Computed values

Q: What does r2SCAN give for FeRhV$_{6}$ in Cmmm?
A: The bulk modulus K is 174 GPa.

Task: estimate the r2SCAN result for Ba8SrB6N12 in Pm-3m.
Answer: bulk modulus K 68 GPa